DFT results

Formula  Space group  System  Theory  Remark  Ionization potential [eV]
InS  P63/mmc  sheet, 4 layers  vdW-DF-C09  -  5.87
Bi2Sb2SeTe5  Pm  sheet, 1 layer  HSE06 hybrid DFT  doubtful  5.45